Within harmonic transition-state theory on RPBE//rev-vdW-DF2, the reaction N2O* → NO* + N* on Ir(111) precovered with 3.1 acac per nm² (1.61 nm² cell, acac: acetylacetonate) (remark: the layer rearranges into a lower form than its reference; the layer has a lower arrangement that the search missed; the barrier may be far too high, as the path may not begin at the reactant's lowest pose; the search may have missed a lower arrangement of the layer) is found to have a common logarithm of the rate constant of the back reaction in s⁻¹ per site, at 300 °C and unit coverages of 1.0. Within harmonic transition-state theory on rev-vdW-DF2, the elementary step *SiH2Cl2 → *SiH2Cl + *Cl on Si-terminated C54-TiSi2(111) in the presence of 1.7 preadsorbed C6H6 per nm² (A = 1.82 nm²) (remark: this method missed its lab check on clean surfaces' barriers; the saddle has no imaginary mode on a rigid slab) is found to have a common logarithm of the rate constant of the back reaction in s⁻¹ per site, at 300 °C and unit coverages of 7.3 and a log10(reaction probability per collision from the gas) at 300 °C, site blocking by the layer ignored of -0.2. the reaction Al(iPr-amd)(C2H5)2* → Al(iPr-amd)(C2H5)* + C2H5* on Al-terminated Ni2Al3(10-11) (iPr-amd: N,N'-diisopropylacetamidinate) was studied in harmonic transition-state theory on RPBE//rev-vdW-DF2, where its common logarithm of the rate constant of the back reaction in s⁻¹ per site, at 300 °C and unit coverages equals -7.5 and its log10 of the reaction probability per gas-surface collision at 300 °C equals -25.5. SiH2I2* → SiH2I* + I* on the Si-terminated tetragonal MoSi2(112) surface with 4.0 N(CH3)2/nm² preadsorbed (A = 1.24 nm²) was studied in harmonic transition-state theory on RPBE//rev-vdW-DF2 (remark: the barrier may be too high, as the path starts above the reactants' lowest state; the surface itself rearranges; the layer rearranges into a higher form than its reference, and a lower one may exist; DFT didn't follow the whole path), where its common logarithm of the rate constant of the back reaction in s⁻¹ per site, at 300 °C and unit coverages equals -6.8 and its log10(reaction probability per collision from the gas) at 300 °C, site blocking by the layer ignored equals -29.5. Within harmonic transition-state theory on optB88-vdW//rev-vdW-DF2, the reaction HI* → H* + I* on Si-terminated TaSi2(10-12) precovered with 6.5 I per nm² (1.53 nm² cell) (remark: the same calculation in rev-vdW-DF2 missed its lab check on clean surfaces' barriers; the surface itself rearranges; the barrier may be too high, as the path starts above the reactants' lowest state; the layer rearranges into a higher form than its reference, and a lower one may exist; the search may have missed a lower arrangement of the layer) is found to have a common logarithm of the rate constant of the back reaction in s⁻¹ per site, at 300 °C and unit coverages of 5.7. the reaction HfCp2(NH)* → HfCp(NH)* + (Cp)* on Hf/N-terminated HfN(100) was studied in harmonic transition-state theory on RPBE//rev-vdW-DF2, where its common logarithm of the rate constant of the back reaction in s⁻¹ per site, at 300 °C and unit coverages equals 8.1. Within harmonic transition-state theory on r²SCAN+rVV10//rev-vdW-DF2, the reaction AlH(CH3)2* → Al(CH3)2* + H* on Al-terminated RuAl(100) precovered with 6.5 CH3 per nm² (1.07 nm² cell) (remark: the same calculation in rev-vdW-DF2 missed its lab check on clean surfaces' barriers; the layer rearranges into a higher form than its reference, and a lower one may exist; an adsorbed state may be short-lived; the barrier may be too high, as the path starts above the reactants' lowest state) is found to have a common logarithm of the rate constant of the back reaction in s⁻¹ per site, at 300 °C and unit coverages of 4.1. Within harmonic transition-state theory on r²SCAN+rVV10//rev-vdW-DF2, the reaction Co(CO)3(NO)* + O* → Co(CO)2(NO)* + CO2* on the Co(0001) surface (remark: the same calculation in rev-vdW-DF2 missed its lab check on barriers; a ligand is bound by another atom than usual; its magnetic state may differ from rev-vdW-DF2's; the path's real top is probably higher; only an estimate, as no saddle converged) is found to have a common logarithm of the rate constant of the back reaction in s⁻¹ per site, at 300 °C and unit coverages of 5.0. CCHCC* → CCHC* + C* on the Si-terminated (210) facet of HfSi in the b < c < a axis setting was studied in harmonic transition-state theory on r²SCAN+rVV10//rev-vdW-DF2 (remark: the same calculation in rev-vdW-DF2 missed its lab check on barriers; the surface itself rearranges), where its common logarithm of the rate constant of the back reaction in s⁻¹ per site, at 300 °C and unit coverages equals 4.8. Within harmonic transition-state theory on optB88-vdW//rev-vdW-DF2, bond cleavage in CoCl2* yielding CoCl* and Cl* on the Al/Co-terminated (110) facet of CoAl decorated with Co adatoms at 17.6 nm⁻² (A = 0.91 nm²) (remark: the same calculation in rev-vdW-DF2 missed its lab check on clean surfaces' barriers; an adsorbed state may be short-lived; the barrier may be too high, as the path starts above the reactants' lowest state) is found to have a common logarithm of the rate constant of the back reaction in s⁻¹ per site, at 300 °C and unit coverages of 8.1. the surface reaction Si3H8* → SiH3SiHSiH3* + H* on CoSi (100), Co/Si-terminated, carrying 1.9 Cp per nm² beforehand (A = 1.56 nm²) was studied in harmonic transition-state theory on r²SCAN+rVV10//rev-vdW-DF2 (remark: the same calculation in rev-vdW-DF2 missed its lab check on clean surfaces' barriers; the slab's lower magnetic state isn't used), where its common logarithm of the rate constant of the back reaction in s⁻¹ per site, at 300 °C and unit coverages equals 4.8 and its log10(reaction probability per collision from the gas) at 300 °C, site blocking by the layer ignored equals 0.0. the reaction PtF6* + Zn* → PtF5* + ZnF* on the Pt(111) surface was studied in harmonic transition-state theory on rev-vdW-DF2 (remark: this method missed its lab check on barriers; a lower minimum than the products' lies just after the saddle; no saddle was found on the path), where its common logarithm of the rate constant of the back reaction in s⁻¹ per site, at 300 °C and unit coverages equals -0.9. the reaction Si3H8* → SiH3SiH2* + SiH3* on Ru/Si-terminated CsCl-type RuSi(110) precovered with 6.2 CO per nm² (A = 0.97 nm²) was studied in harmonic transition-state theory on optB88-vdW//rev-vdW-DF2 (remark: the same calculation in rev-vdW-DF2 missed its lab check on clean surfaces' barriers; the barrier may be too high, as the path starts above the reactants' lowest state; the saddle has no imaginary mode on a rigid slab; the surface itself rearranges), where its common logarithm of the rate constant of the back reaction in s⁻¹ per site, at 300 °C and unit coverages equals -5.3 and its log10(reaction probability per collision from the gas) at 300 °C, site blocking by the layer ignored equals -5.4. Within harmonic transition-state theory on optB88-vdW//rev-vdW-DF2, the reaction SiH2Cl2* → SiHCl2* + H* on Si-terminated CoSi2(111) precovered with 2.7 Me-amd per nm² (1.49 nm² cell, Me-amd: N,N'-dimethylacetamidinate) (remark: the same calculation in rev-vdW-DF2 missed its lab check on clean surfaces' barriers; the layer rearranges into a lower form than its reference; the layer has a lower arrangement that the search missed) is found to have a common logarithm of the rate constant of the back reaction in s⁻¹ per site, at 300 °C and unit coverages of 6.6. Within harmonic transition-state theory on rev-vdW-DF2, the dissociation of adsorbed N2O to adsorbed NO and N on Mo(110) with 2.3 preadsorbed acetylacetonate ligands per nm² (1.75 nm² cell, acac: acetylacetonate) (remark: this method missed its lab check on clean surfaces' barriers; the layer has a lower arrangement that the search missed; the barrier may be too high, as the path starts above the reactants' lowest state; the layer rearranges into a higher form than its reference, and a lower one may exist) is found to have a common logarithm of the rate constant of the back reaction in s⁻¹ per site, at 300 °C and unit coverages of -10.5 and a log10(reaction probability per collision from the gas) at 300 °C, site blocking by the layer ignored of 0.0. the Al(CH3)3* → Al(CH3)2* + CH3* step on Al-terminated Al3Ta(110) already holding 8.6 CH3O* per nm² (A = 1.4 nm²) was studied in harmonic transition-state theory on rev-vdW-DF2 (remark: this method missed its lab check on clean surfaces' barriers; the surface itself rearranges; the layer rearranges into a higher form than its reference, and a lower one may exist; an adsorbed state may be short-lived; the layer has a lower arrangement that the search missed; the saddle has no imaginary mode on a rigid slab; getting through the layer probably has a higher barrier), where its common logarithm of the rate constant of the back reaction in s⁻¹ per site, at 300 °C and unit coverages equals -5.7.